formula, space group, method, compression modulus [GPa]
PbSnO2, P4/nmm, vdW-DF-C09, 35
CdFeO2, "P4/mmm, no. 123", PET-OMat-S (machine-learned potential), 133
molybdenum tetraboride (MoB4), "Immm, no. 71", PET-OMat-S (machine-learned potential), 248
In2B5AlN8, "P3m1, no. 156", PET-MAD-S 1.6 (machine-learned potential), 240